According to r2SCAN meta-GGA, an O atom (bonded to 3 Ga; 3.64 Å from the defect) at interstitial H (charge -1; as a hydroxyl; nearest metals Ga at 2.5 Å, Ga at 2.5 Å, Ga at 2.6 Å, Ga at 2.6 Å and Ga at 3.0 Å) in amorphous In-Ga oxide (In:Ga = 1:5) (remark: such values missed their lab check; a learned potential made the glass; metals trap two of the electrons, and in HSE06 such forms are almost never as stable as charge +1) has a nuclear quadrupole coupling constant C_Q of ¹⁷O of 5.17 MHz and an electric-field-gradient (EFG) asymmetry η of 0.28.
According to LAK on r2SCAN geometries, an O atom (bonded to 1 In, 1 Ga and 2 Zn; 2.47 Å from the defect) at an O vacancy with one H 2.2 Å away (charge -1; as H on metal; the missing O was bonded to 2 In and 1 Ga; the metals nearest to the vacant site are In at 1.4 Å, In at 1.9 Å, Ga at 2.9 Å, Zn at 3.0 Å and Ga at 3.1 Å) in a-InGaZnO₄ at a low density of 5.53 g/cm³ (remark: such values missed their lab check; a learned potential made the glass; it may ionize in a larger cell; metals trap two of the electrons, and in HSE06 such forms are almost never as stable as charge +1; the sign means little, as η is near 1) has a nuclear quadrupole coupling constant C_Q of ¹⁷O of 4.21 MHz.
At the LAK on r2SCAN geometries level, an O atom (bonded to 2 In and 1 Ga; 2.88 Å from the defect) at an O vacancy with one H 2.3 Å away (charge -1; as H on metal; the missing O was bonded to 3 In; the metals nearest to the vacant site are In at 1.3 Å, In at 2.0 Å, In at 2.5 Å, In at 3.7 Å and In at 3.8 Å) in In-Ga-O in the amorphous phase (In:Ga at. ratio 3:1) (remark: such values missed their lab check; a learned potential made the glass; the structure isn't a minimum in HSE06; it may ionize in a larger cell; metals trap two of the electrons, and in HSE06 such forms are almost never as stable as charge +1) shows a nuclear quadrupole coupling constant C_Q of ¹⁷O of 4.80 MHz.
According to HSE06 on r2SCAN geometries, an O atom (bonded to 1 In and 2 Ga; 3.09 Å from the defect) at an O vacancy (charge +2; the missing O was bonded to 3 Ga; nearest metals Ga at 1.6 Å, Ga at 2.3 Å, Ga at 3.0 Å, Ga at 3.2 Å and Ga at 3.3 Å) in amorphous In-Ga-Zn oxide (In:Ga:Zn = 1:4:1) (remark: such values missed their lab check; a learned potential made the glass; includes a lasting rearrangement of the glass) has a nuclear quadrupole coupling constant C_Q of ¹⁷O of 3.84 MHz.
At the LAK on r2SCAN geometries level, an O atom (bonded to 1 In and 3 Zn; 3.06 Å from the defect) at an O vacancy with one H 4.2 Å away (charge -1; as H on metal; the missing O was bonded to 2 In and 2 Zn; the metals nearest to the vacant site are In at 1.6 Å, Zn at 2.0 Å, Zn at 2.5 Å, In at 3.1 Å and Zn at 3.3 Å) in In-Zn-O in the amorphous phase (In:Zn at. ratio 1:2) (remark: such values missed their lab check; a learned potential made the glass; it may ionize in a larger cell; metals trap two of the electrons, and in HSE06 such forms are almost never as stable as charge +1) shows a nuclear quadrupole coupling constant C_Q of ¹⁷O of -1.61 MHz.
According to LAK on r2SCAN geometries, an O atom (bonded to 1 In and 2 Ga; 3.24 Å from the defect) at an O vacancy (charge 0; the missing O was bonded to 1 In and 2 Ga; nearest metals Ga at 1.5 Å, In at 1.9 Å, Ga at 2.4 Å, In at 3.2 Å and Ga at 3.6 Å) in amorphous In-Ga oxide (In:Ga = 1:2) (remark: such values missed their lab check; a learned potential made the glass) has a nuclear quadrupole coupling constant C_Q of ¹⁷O of 4.72 MHz.
According to r2SCAN meta-GGA, an O atom (bonded to 3 Ga; to 2 Ga without the defect; 2.85 Å from the defect) at interstitial H (charge -1; as a hydroxyl; nearest metals Ga at 2.4 Å, Ga at 2.6 Å, Ga at 2.7 Å, Zn at 3.0 Å and Ga at 3.2 Å) in Ga-Zn-O in the amorphous phase (Ga:Zn at. ratio 5:1) (remark: such values missed their lab check; a learned potential made the glass; metals trap two of the electrons) has a nuclear quadrupole coupling constant C_Q of ¹⁷O of 5.30 MHz and an electric-field-gradient (EFG) asymmetry η of 0.41.
According to r2SCAN with semicore states, an O atom (bonded to 2 Ga and 2 Zn at 1.85 to 2.18 Å) in amorphous Ga-Zn oxide (Ga:Zn = 1:1) (defect-free, quenched sample 6) (remark: such values missed their lab check; a learned potential made the glass) has a nuclear quadrupole coupling constant C_Q of ¹⁷O of 2.32 MHz.
At the HSE06 on r2SCAN geometries level, an O atom (of a hydroxyl; neighbours Ga at 1.91 Å (which has 5 O), Zn at 1.94 Å (4 O); H at 0.975 Å; 0.97 Å from the defect) at interstitial H (charge +1; as a hydroxyl; nearest metals Zn at 2.3 Å, Ga at 2.4 Å, Ga at 2.9 Å, Zn at 3.0 Å and Ga at 3.1 Å) in Ga-Zn-O in the amorphous phase (Ga:Zn at. ratio 2:1) (remark: such values missed their lab check; a learned potential made the glass; includes a lasting rearrangement of the glass) shows a nuclear quadrupole coupling constant C_Q of ¹⁷O of 7.42 MHz and an electric-field-gradient (EFG) asymmetry η of 0.65.
According to HSE06 on r2SCAN geometries, an O atom (of a hydroxyl; neighbours Ga at 1.92 Å (which has 4 O), In at 2.15 Å (6 O); H at 0.989 Å; 0.99 Å from the defect) at an O vacancy holding two H (charge +2; as one H on metal and a hydroxyl; the missing O was bonded to 1 In, 1 Ga and 1 Zn; nearest metals Ga at 1.7 Å, In at 2.3 Å, Zn at 2.4 Å, In at 3.3 Å and Zn at 3.4 Å) in amorphous In-Ga-Zn oxide (In:Ga:Zn = 2:1:2) (remark: such values missed their lab check; a learned potential made the glass; the sign means little, as η is near 1) has a nuclear quadrupole coupling constant C_Q of ¹⁷O of 5.11 MHz and an electric-field-gradient (EFG) asymmetry η of 0.95.
At the r2SCAN meta-GGA level, an O atom (bonded to 3 In; 3.92 Å from the defect) at interstitial H (charge -1; as H on metal; nearest metals Ga at 1.7 Å, In at 1.9 Å, Ga at 3.0 Å, In at 3.2 Å and In at 3.4 Å) in In-Ga-O in the amorphous phase (In:Ga at. ratio 2:1) (remark: such values missed their lab check; a learned potential made the glass; the structure isn't a minimum in HSE06; usually not the lowest form at this charge) shows a nuclear quadrupole coupling constant C_Q of ¹⁷O of 2.74 MHz and an electric-field-gradient (EFG) asymmetry η of 0.28.
At the HSE06 on r2SCAN geometries level, an O atom (bonded to 2 In and 2 Ga; 2.91 Å from the defect) at interstitial H (charge +1; as a hydroxyl; nearest metals Ga at 2.4 Å, Zn at 2.4 Å, Zn at 2.7 Å, In at 3.0 Å and In at 3.2 Å) in amorphous In-Ga-Zn-O (In:Ga:Zn = 3:1:1) (remark: such values missed their lab check; a learned potential made the glass) shows a nuclear quadrupole coupling constant C_Q of ¹⁷O of 2.90 MHz.
At the r2SCAN meta-GGA level, an O atom (bonded to 1 In, 1 Ga and 1 Zn; 3.33 Å from the defect) at an O vacancy holding one H (charge -1; as H on metal; the missing O was bonded to 1 In, 1 Ga and 2 Zn; nearest metals In at 1.7 Å, Zn at 2.1 Å, Zn at 2.2 Å, Ga at 2.6 Å and Ga at 3.5 Å) in amorphous In-Ga-Zn oxide (In:Ga:Zn = 1:1:2) (remark: such values missed their lab check; a learned potential made the glass; metals trap two of the electrons, and in HSE06 such forms are almost never as stable as charge +1) shows a nuclear quadrupole coupling constant C_Q of ¹⁷O of -3.28 MHz and an electric-field-gradient (EFG) asymmetry η of 0.73.
At the LAK on r2SCAN geometries level, an O atom (bonded to 2 In and 2 Zn at 2.03 to 2.21 Å) in In-Zn-O in the amorphous phase (In:Zn at. ratio 2:1) (defect-free, quenched sample 4) (remark: such values missed their lab check; a learned potential made the glass) shows a nuclear quadrupole coupling constant C_Q of ¹⁷O of 3.16 MHz.
According to HSE06 on r2SCAN geometries, an O atom (bonded to 1 In and 3 Zn; 2.86 Å from the defect) at an O vacancy (charge 0; the missing O was bonded to 2 In and 2 Zn; nearest metals In at 1.7 Å, Zn at 1.7 Å, In at 2.4 Å, Zn at 2.7 Å and Zn at 3.1 Å) in amorphous In-Ga-Zn oxide (In:Ga:Zn = 5:1:6) (remark: such values missed their lab check; a learned potential made the glass; the sign means little, as η is near 1) has a nuclear quadrupole coupling constant C_Q of ¹⁷O of 3.04 MHz.
According to LAK on r2SCAN geometries, an O atom (bonded to 3 Ga; 3.50 Å from the defect) at interstitial H (charge +1; as a hydroxyl; nearest metals Ga at 2.4 Å, Ga at 2.8 Å, Ga at 2.8 Å, Zn at 2.8 Å and Ga at 2.9 Å) in amorphous In-Ga-Zn-O (In:Ga:Zn = 1:2:1) (remark: such values missed their lab check; a learned potential made the glass; includes a lasting rearrangement of the glass) has a nuclear quadrupole coupling constant C_Q of ¹⁷O of 4.25 MHz.
According to LAK on r2SCAN geometries, an O atom (bonded to 4 Zn; 2.99 Å from the defect) at an O vacancy (charge +2; the missing O was bonded to 1 In and 4 Zn; nearest metals Zn at 2.0 Å, Zn at 2.1 Å, Zn at 2.3 Å, In at 2.4 Å and Zn at 3.0 Å) in amorphous In-Zn oxide (In:Zn = 1:3) (remark: such values missed their lab check; a learned potential made the glass; includes a lasting rearrangement of the glass; the sign means little, as η is near 1) has a nuclear quadrupole coupling constant C_Q of ¹⁷O of -2.40 MHz.
At the r2SCAN with semicore states level, an O atom (bonded to 1 In and 2 Ga at 1.86 to 2.26 Å) in amorphous In-Ga-Zn oxide (In:Ga:Zn = 3:2:1) (defect-free, quenched sample 7) (remark: such values missed their lab check; a learned potential made the glass) shows a nuclear quadrupole coupling constant C_Q of ¹⁷O of 4.38 MHz.
At the r2SCAN meta-GGA level, an O atom (bonded to 1 In, 2 Ga and 1 Zn; to 2 Ga and 1 Zn without the defect; 3.25 Å from the defect) at an O vacancy (charge +2; the missing O was bonded to 2 In, 1 Ga and 1 Zn; nearest metals In at 2.3 Å, In at 2.6 Å, Zn at 2.7 Å, Ga at 2.7 Å and In at 3.4 Å) in amorphous In-Ga-Zn-O (In:Ga:Zn = 2:3:1) (remark: such values missed their lab check; a learned potential made the glass) shows a nuclear quadrupole coupling constant C_Q of ¹⁷O of -2.76 MHz and an electric-field-gradient (EFG) asymmetry η of 0.63.
At the r2SCAN meta-GGA level, an O atom (bonded to 2 Ga and 1 Zn; 2.81 Å from the defect) at an O vacancy (charge +2; the missing O was bonded to 2 Ga and 2 Zn; nearest metals Zn at 2.1 Å, Ga at 2.5 Å, Zn at 2.5 Å, Ga at 3.3 Å and Ga at 3.3 Å) in amorphous In-Ga-Zn-O (In:Ga:Zn = 1:3:6) (remark: such values missed their lab check; a learned potential made the glass; includes a lasting rearrangement of the glass) shows a nuclear quadrupole coupling constant C_Q of ¹⁷O of 4.66 MHz and an electric-field-gradient (EFG) asymmetry η of 0.54.
According to LAK on r2SCAN geometries, an O atom (bonded to 2 In and 2 Zn; to 2 In, 1 Ga and 1 Zn without the defect; 2.80 Å from the defect) at an O vacancy with one H 3.6 Å away (charge -1; as H on metal; the missing O was bonded to 2 In, 1 Ga and 1 Zn; the metals nearest to the vacant site are Zn at 1.8 Å, In at 1.8 Å, Zn at 2.5 Å, In at 2.7 Å and In at 3.5 Å) in amorphous In-Ga-Zn-O (In:Ga:Zn = 4:1:1) (remark: such values missed their lab check; a learned potential made the glass; it may ionize in a larger cell; metals trap two of the electrons, and in HSE06 such forms are almost never as stable as charge +1) has a nuclear quadrupole coupling constant C_Q of ¹⁷O of 2.80 MHz.
At the HSE06 on r2SCAN geometries level, an O atom (bonded to 1 Ga and 2 Zn; 2.85 Å from the defect) at an O vacancy holding one H (charge +1; as H on metal; the missing O was bonded to 1 Ga and 3 Zn; nearest metals Ga at 1.8 Å, Zn at 2.3 Å, Zn at 2.4 Å, Zn at 2.5 Å and Zn at 3.6 Å) in Ga-Zn-O in the amorphous phase (Ga:Zn at. ratio 1:2) (remark: such values missed their lab check; a learned potential made the glass) shows a nuclear quadrupole coupling constant C_Q of ¹⁷O of -4.55 MHz.
According to r2SCAN meta-GGA, an O atom (bonded to 1 Ga and 2 Zn; 2.55 Å from the defect) at interstitial H (charge -1; as H on metal; nearest metals Zn at 1.8 Å, Ga at 1.8 Å, Zn at 2.2 Å, Zn at 2.5 Å and Zn at 2.7 Å) in amorphous In-Ga-Zn-O (In:Ga:Zn = 1:1:4) (remark: such values missed their lab check; a learned potential made the glass; usually not the lowest form at this charge) has a nuclear quadrupole coupling constant C_Q of ¹⁷O of -3.46 MHz and an electric-field-gradient (EFG) asymmetry η of 0.71.
According to r2SCAN with semicore states, an O atom (bonded to 3 Ga at 1.83 to 1.91 Å) (the highest in coupling of 5 such) in Ga₂O₃ (amorphous) (defect-free, quenched sample 5) (remark: such values missed their lab check; a learned potential made the glass) has a nuclear quadrupole coupling constant C_Q of ¹⁷O of 6.43 MHz.
According to r2SCAN meta-GGA, an O atom (bonded to 3 In and 1 Zn; 3.93 Å from the defect) at interstitial H (charge -1; as a hydroxyl; nearest metals Zn at 2.5 Å, In at 2.6 Å, In at 2.9 Å, In at 2.9 Å and In at 3.0 Å) in In-Zn-O in the amorphous phase (In:Zn at. ratio 5:1) (remark: such values missed their lab check; a learned potential made the glass; it may ionize in a larger cell; metals trap two of the electrons, and in HSE06 such forms are almost never as stable as charge +1) has a nuclear quadrupole coupling constant C_Q of ¹⁷O of 2.65 MHz and an electric-field-gradient (EFG) asymmetry η of 0.55.
At the HSE06 on r2SCAN geometries level, an O atom (bonded to 3 In; 2.68 Å from the defect) at an O vacancy (charge +2; the missing O was bonded to 2 In and 2 Zn; nearest metals In at 2.1 Å, Zn at 2.4 Å, In at 2.6 Å, Zn at 2.8 Å and Zn at 2.8 Å) in amorphous In-Ga-Zn-O (In:Ga:Zn = 5:1:3) (remark: such values missed their lab check; a learned potential made the glass; includes a lasting rearrangement of the glass) shows a nuclear quadrupole coupling constant C_Q of ¹⁷O of 4.94 MHz.
At the LAK on r2SCAN geometries level, an O atom (bonded to 2 In and 1 Ga; 3.31 Å from the defect) at two interstitial H from a split H2 (charge 0; as one H on metal and a hydroxyl; the metals nearest to either H are In at 1.8 Å, Ga at 2.3 Å, In at 2.7 Å, In at 2.7 Å and In at 2.8 Å) in amorphous In-Ga oxide (In:Ga = 1:1) (remark: such values missed their lab check; a learned potential made the glass) shows a nuclear quadrupole coupling constant C_Q of ¹⁷O of 6.91 MHz.
According to r2SCAN meta-GGA, an O atom (bonded to 4 In; 3.45 Å from the defect) at interstitial H (charge -1; as H on metal; nearest metals In at 1.9 Å, In at 2.0 Å, In at 2.9 Å, In at 3.3 Å and In at 3.4 Å) in In₂O₃ (amorphous) (remark: such values missed their lab check; a learned potential made the glass; the structure isn't a minimum in HSE06; usually not the lowest form at this charge) has a nuclear quadrupole coupling constant C_Q of ¹⁷O of 2.58 MHz and an electric-field-gradient (EFG) asymmetry η of 0.70.
According to LAK on r2SCAN geometries, an O atom (bonded to 3 In and 1 Zn; 2.86 Å from the defect) at an O vacancy with one H 2.8 Å away (charge -1; as H on metal; the missing O was bonded to 1 In, 1 Ga and 2 Zn; the metals nearest to the vacant site are Ga at 1.5 Å, In at 1.8 Å, Zn at 2.7 Å, Zn at 2.9 Å and Zn at 3.0 Å) in amorphous In-Ga-Zn-O (In:Ga:Zn = 3:1:2) (remark: such values missed their lab check; a learned potential made the glass; it may ionize in a larger cell; metals trap two of the electrons, and in HSE06 such forms are almost never as stable as charge +1) has a nuclear quadrupole coupling constant C_Q of ¹⁷O of 2.19 MHz.
According to HSE06 on r2SCAN geometries, an O atom (bonded to 4 Zn; 2.64 Å from the defect) at interstitial H (charge -1; as H on metal; nearest metals Zn at 1.7 Å, Zn at 1.8 Å, Zn at 1.9 Å, Ga at 3.5 Å and In at 3.5 Å) in amorphous In-Ga-Zn oxide (In:Ga:Zn = 2:1:3) (remark: such values missed their lab check; a learned potential made the glass; usually not the lowest form at this charge; includes a lasting rearrangement of the glass) has a nuclear quadrupole coupling constant C_Q of ¹⁷O of 2.30 MHz.
According to HSE06 on r2SCAN geometries, an O atom (neighbours Ga at 1.84 Å (which has 4 O), Zn at 1.87 Å (4 O), In at 2.12 Å (5 O); 3.0 Å from the defect) at interstitial H (charge -1; as H on metal; nearest metals In at 1.8 Å, In at 2.8 Å, Zn at 2.9 Å, Ga at 3.2 Å and In at 3.2 Å) in amorphous In-Ga-Zn-O (In:Ga:Zn = 10:1:1) (remark: such values missed their lab check; a learned potential made the glass; usually not the lowest form at this charge; includes a lasting rearrangement of the glass) has a nuclear quadrupole coupling constant C_Q of ¹⁷O of 4.93 MHz and an electric-field-gradient (EFG) asymmetry η of 0.28.
At the r2SCAN with semicore states level, an O atom (bonded to 2 In and 2 Zn at 2.01 to 2.21 Å) in In-Zn-O in the amorphous phase (In:Zn at. ratio 1:5) (defect-free, quenched sample 4) (remark: such values missed their lab check; a learned potential made the glass) shows a nuclear quadrupole coupling constant C_Q of ¹⁷O of 2.47 MHz.